DFT results

InGaO3 in Cm, monoclinic, uniaxial strain ∥ [010]: -1.5%
functional: PET-OMAD-S (machine-learned potential)
energy relative to the unstrained cell: 1.913 meV/atom
uniaxial stress, positive in tension: -3.385 GPa

BaSrRu2O6 in Imm2, -0.5% biaxial strain in the (001) plane
functional: SevenNet-0 (machine-learned potential)
energy relative to the unstrained cell: 0.425 meV/atom
mean in-plane stress, positive in tension: -1.069 GPa

Fe2CoPtNi4 in Pmm2, +4.5% uniaxial strain along [010]
functional: MACE-MPA-0 (machine-learned potential)
energy relative to the unstrained cell: 14.55 meV/atom
uniaxial stress, positive in tension: 8.917 GPa

Co3Cu in P-3m1, trigonal, ε_biax = +0.75% in the (11-20) plane
functional: PET-OMat-S (machine-learned potential)
energy relative to the unstrained cell: 1.169 meV/atom
mean in-plane stress, positive in tension: 2.260 GPa

InGa3AlSb5 in Imm2, orthorhombic, ε_biax = -2.4% in the (001) plane
functional: MACE-MPA-0 (machine-learned potential)
energy relative to the unstrained cell: 7.117 meV/atom
mean in-plane stress, positive in tension: -1.554 GPa

Ga3As2Sb in P3m1, trigonal, shear strain of +2.25% between the [11-20] and [1-100] directions
functional: DFT (PBE)
energy relative to the unstrained cell: 1.259 meV/atom
shear stress: 0.762 GPa

Ni2SeTe, 2D sheet, uniaxial ε = +2.4% along the shortest lattice translation
functional: PET-OMAD-S (machine-learned potential)
energy relative to the unstrained cell: 1.045 meV/atom
uniaxial stress, positive in tension: 0.598 N/m

BaPt5 in P6/mmm, -1.5% biaxial strain in the (0001) plane, other dimensions held
functional: DFT (r2SCAN)
remark: doubtful
energy relative to the unstrained cell: 9.776 meV/atom

Pb3ZrNb2O9 in P4/mmm, tetragonal, ε_biax = -2% in the (001) plane
functional: PET-OMat-S (machine-learned potential)
energy relative to the unstrained cell: 12.51 meV/atom
mean in-plane stress, positive in tension: -7.359 GPa

Li2MnV3O8 in P63mc, +4.5% shear strain between [1-100] and [0001]
functional: MACE-MPA-0 (machine-learned potential)
energy relative to the unstrained cell: 1.617 meV/atom
shear stress: 1.055 GPa

CdSnF6 in R-3, rhombohedral, biaxially strained by +4.5% in the (0001) plane, cell otherwise fixed
functional: DFT-LDA
remark: doubtful: it relaxed to a cell whose proportions differ from the given one's by over 8%
energy relative to the unstrained cell: 10.96 meV/atom
mean in-plane stress, positive in tension: 2.363 GPa

MnFeCo in P3m1, trigonal, +2.4% [11-20] uniaxial strain, lateral dimensions fixed
functional: MACE-MPA-0 (machine-learned potential)
energy relative to the unstrained cell: 4.364 meV/atom
uniaxial stress, positive in tension: 5.000 GPa

NbWMo2Ge8 in Pmmm, orthorhombic, uniaxial strain ∥ [100]: +2%
functional: MACE-MPA-0 (machine-learned potential)
energy relative to the unstrained cell: 4.251 meV/atom
uniaxial stress, positive in tension: 4.227 GPa

cubic strontium stannate, +2% [111] uniaxial strain, lateral dimensions fixed
functional: PET-OMat-S+D3(BJ) (machine-learned potential)
energy relative to the unstrained cell: 4.217 meV/atom
uniaxial stress, positive in tension: 4.867 GPa

CoNiO2 in P2/m, monoclinic, ε_biax = -2% in the (010) plane
functional: rigid-ion Morse (force field)
remark: doubtful
energy relative to the unstrained cell: 8.627 meV/atom
mean in-plane stress, positive in tension: -7.587 GPa

iron digermanide in Fmmm, orthorhombic, ε_biax = +2% in the (110) plane
functional: CHGNet 0.3.0 (machine-learned potential)
energy relative to the unstrained cell: 3.078 meV/atom
mean in-plane stress, positive in tension: 1.989 GPa